Q: What does DFT-PBEsol give for Sr2CuZnSi2 (P-6m2)?
A: The volume is 22.6 Å³ per atom.

Task: estimate the DFT-r2SCAN result for orthorhombic Sr2LuIn3O8 (Pmn21).
Answer: formation energy -2.58 eV per atom

Q: What does at 0 K, r2SCAN give for hexagonal KHg(CO3)F (P-6)?
A: The largest clamped Pockels coefficient r is 9.02 pm/V, the clamped n³r in the best direction is 48.5 pm/V and the largest clamped n³r over the permittivity along the field is 3.06 pm/V.

Task: estimate the DFT-r2SCAN result for orthorhombic TiNiGe (Pnma).
Answer: formation energy -0.70 eV per atom

Q: What does r2SCAN+rVV10 give for Lu2Ni2Pb (I41/amd)?
A: The density is 11.61 g/cm³, the energy above competing phases is 10 meV/atom, the cohesive energy is 4.94 eV/atom and the states at Fermi level is 0.52 per eV per atom.

Task: estimate the DFT-PBEsol result for tetragonal Ca3MgCd4Zn2 (P4/mbm).
Answer: formation energy -0.29 eV per atom

Task: estimate the r2SCAN+rVV10 result for monoclinic BaNb2O6 (C2/m).
Answer: lowest optical vibration 55 cm⁻¹, highest vibration at Γ, with the longitudinal shift 916 cm⁻¹ and total width of the hyperbolic ranges 663 cm⁻¹

Task: estimate the DFT-r2SCAN result for orthorhombic LiTh2AlSi2 (Imm2).
Answer: density 7.12 g/cm³, energy above competing phases -20 meV/atom, cohesive energy 5.01 eV/atom and states at Fermi level 0.13 per eV per atom